First-principles data

We ran transition-state theory on HSE06-D3(BJ)//r²SCAN+rVV10 on the reaction Mo(PhEt)2 → Mo(PhEt)* + PhEt (Mo(PhEt)2 = bis(ethylbenzene)molybdenum) on bare amorphous Al₂O₃ substrate (1.11 nm² cell, gas at 10 Pa) (remark: r2SCAN+rVV10 missed its lab check on sticking probabilities; a lower path may exist; crowded by its periodic images; from a constrained structure, not a true saddle; includes a rearrangement of the surface; one patch of a glass that a learned potential made; with estimated vibrations) and found that its Arrhenius activation energy at 250 °C, relative to the adsorbed state is 1.27 eV and its lg(k/s⁻¹) for the reaction starting from the adsorbed state, 250 °C is -1.2. When TaCl5 adsorbed on a full inhibitor layer of butanethiol (bound by BuSH → C4H9S* + ½ H2; 6.1 per nm²), less one molecule per cell, on clean W(110) (1.48 nm² cell, gas at 10 Pa) is calculated with transition-state theory on optB88-vdW//r²SCAN+rVV10 (remark: not checked against measurements; it binds more strongly between the inhibitors; rates may be too high at low temperature; the adsorbed precursor is ionized, so this holds only at about one per cell; the reference layer relaxed to a lower form; with estimated vibrations), the log10 of the equilibrium fractional coverage by the intact molecule at 400 °C, ignoring reactions is -5.3. When the reaction Co(CO)3(NO) → Co(CO)3* + NO* on bare (100) face of TiN (1.16 nm² cell, gas at 10 Pa) is calculated with transition-state theory on rev-vdW-DF2//r²SCAN+rVV10 (remark: this method missed its lab check on sticking probabilities; its electronic state is in doubt; the adsorbed molecule has a nearly broken bond; the saddle may be that of another motion; with estimated vibrations), the lg(k/s⁻¹) for the reaction starting from the adsorbed state, 250 °C is 2.8. When bis(ethylcyclopentadienyl)ruthenium adsorbed on a full inhibitor layer of butylphosphonic acid (bound by BuPO3H2 + OH* → PC4H10O3* + H2O; 3.8 per nm²) on amorphous RuO₂ film on Ru(0001) bearing 3.8 OH/nm² (model of the native oxide on Ru) (1.57 nm² cell) is calculated with rev-vdW-DF2//r²SCAN+rVV10 (remark: not checked against measurements; its electronic state is in doubt; one patch of a glass that a learned potential made), the energy change on adsorption of the intact molecule (negative if bound) is -0.75 eV. When the reaction O-H* + GaCl3 → O-GaCl2* + HCl at a full inhibitor layer of (dimethylamino)trimethylsilane (bound by SiMe3(NMe2) + H* → SiC3H9* + C2H7N; 2.5 per nm²), less one molecule per cell, on amorphous HfO₂ film surface with an areal OH density of 6.7/nm² (1.19 nm² cell) is calculated with optB88-vdW//r²SCAN+rVV10 (remark: not checked against measurements; from a constrained structure, not a true saddle; one patch of a glass that a learned potential made; the true top may be higher), the E_TS − E(separated reactants) is -1.21 eV and the ΔE_TS = E_TS(with inhibitor) − E_TS(without inhibitor), best site on each surface is -0.13 eV. When the reaction O-[C10H23Si]* + Hf(NMe2)4 → O-Hf(NMe2)3* + [C10H23Si]NMe2 (Hf(NMe2)4 = tetrakis(dimethylamido)hafnium) at a full inhibitor layer of (dimethylamino)dimethyl(octyl)silane (bound by SiMe2(nOct)(NMe2) + H* → SiC10H23* + C2H7N; 2.8 per nm²) on amorphous SiO₂ film surface with an areal OH density of 4.1/nm² (1.45 nm² cell) is calculated with ωB97M-V//r²SCAN+rVV10 (remark: not checked against measurements; one patch of a glass that a learned potential made; the slab has a lower form), the E_TS − E(separated reactants) is 1.39 eV, the E_a from the adsorbed state is 2.56 eV, the adsorbed-product state energy with respect to the isolated reactants is 0.51 eV and the ΔE_rxn (separated reactants → separated products) is 0.57 eV. When the reaction Ru(dmbd)(CO)3 → Ru(dmbd)(CO)2* + CO (Ru(dmbd)(CO)3 = tricarbonyl(2,3-dimethylbutadiene)ruthenium) on OH- and H-passivated Si(100)-(2×1) with one of each on every dimer and the OH groups lined up on a single side of the row (1.18 nm² cell, gas at 10 Pa) is calculated with transition-state theory on HSE06-D3(BJ)//r²SCAN+rVV10 (remark: r2SCAN+rVV10 missed its lab check on sticking probabilities; with estimated vibrations), the log10 of the site-normalised net rate (s⁻¹) at 150 °C, parallel reactions not considered is -14.1, the log10 of the site-normalised net rate (s⁻¹) at 250 °C, parallel reactions not considered is -11.6, the log10 of the site-normalised net rate (s⁻¹) at 350 °C, parallel reactions not considered is -9.9 and the log10 of the site-normalised net rate (s⁻¹) at 450 °C, parallel reactions not considered is -8.6. When tricarbonyl(trimethylenemethane)ruthenium adsorbed on a full inhibitor layer of 1,2-ethanedithiol (bound by ethanedithiol → C2H5S2* + ½ H2; 3.2 per nm²), less one molecule per cell, on clean Ru(0001) (1.57 nm² cell) is calculated with transition-state theory on rev-vdW-DF2//r²SCAN+rVV10 (remark: not checked against measurements; the inhibitors move aside, over an unknown barrier; with estimated vibrations), the activation energy of non-dissociative desorption at 250 °C (Arrhenius) is 2.56 eV, the log10 k_des (k_des in s⁻¹) for desorption of the intact molecule at 150 °C is -12.3, the log10 k_des (k_des in s⁻¹) for desorption of the intact molecule at 250 °C is -6.4 and the log10 k_des (k_des in s⁻¹) for desorption of the intact molecule at 350 °C is -2.5. We ran r²SCAN+rVV10 on the reaction HfCp(NMe2)3 → Hf(C5H5)(NMe2)2* + NMe2* (HfCp(NMe2)3 = (cyclopentadienyl)tris(dimethylamido)hafnium) at a full inhibitor layer of isopropanol (bound by iPrOH → C3H7O* + ½ H2; 3.4 per nm²), less one molecule per cell, on clean Cu(111) (1.48 nm² cell) (remark: not checked against measurements; the inhibitors move aside, over an unknown barrier) and found that its adsorbed-product state energy with respect to the isolated reactants is 0.98 eV. We ran transition-state theory on HSE06-D3(BJ)//r²SCAN+rVV10 on the reaction O-H* + Hf(NMe2)4 → O-Hf(NMe2)3* + HNMe2 (Hf(NMe2)4 = tetrakis(dimethylamido)hafnium) at a full inhibitor layer of aniline (bound by aniline + OH* → C6H6N* + H2O; 4.9 per nm²) on hydroxyl-covered wurtzite ZnO(0001) (bridging OH coverage 5.6 nm⁻²) (1.44 nm² cell, gas at 10 Pa) (remark: not checked against measurements; from a constrained structure, not a true saddle; its electronic state is in doubt; the polar slab has an unscreened field; with estimated vibrations) and found that its Arrhenius activation energy at 250 °C, relative to the adsorbed state is 7.12 eV, its lg(k/s⁻¹) for the reaction starting from the adsorbed state, 250 °C is -61.0 and its decadic logarithm of the reaction probability per incident molecule at 250 °C is -74.3. We ran ωB97M-V//r²SCAN+rVV10 on the reaction N-H* + Hf(NMe2)4 → N-Hf(NMe2)3* + HNMe2 (Hf(NMe2)4 = tetrakis(dimethylamido)hafnium) on β-Si3N4(0001) with 6.0 Si-H and 6.0 NH per nm² (1.50 nm² cell) (remark: not checked against measurements) and found that its ΔE_rxn (separated reactants → separated products) is -0.45 eV and its annealed-surface reaction energy, separated reactants to separated products is -0.83 eV. When tetrakis(dimethylamido)hafnium adsorbed on a full inhibitor layer of bis(dimethylamino)dimethylsilane (bound by SiMe2(NMe2)2 → SiC4H12N* + C2H6N*; 1.3 per nm²) on bare cubic TaN(100), distorted (1.54 nm² cell, gas at 10 Pa) is calculated with transition-state theory on r²SCAN+rVV10 (remark: not checked against measurements; its electronic state is in doubt; the ideal slab's distortion is peculiar to this cell; with estimated vibrations), the log10 of the equilibrium fractional coverage by the intact molecule at 250 °C, ignoring reactions is -7.7. We ran optB88-vdW//r²SCAN+rVV10 on MoCl5 adsorbed on a full inhibitor layer of aniline (bound by aniline + OH* → C6H6N* + H2O; 3.3 per nm²) on hydroxylated hexagonal La₂O₃(0001) slab with a surface OH concentration of 10.0 nm⁻² (1.20 nm² cell) (remark: not checked against measurements; the adsorbed precursor is ionized, so this holds only at about one per cell; the slab has a lower form; the surface has many forms, and lower ones may exist) and found that its energy change on adsorption of the intact molecule (negative if bound) is -1.09 eV.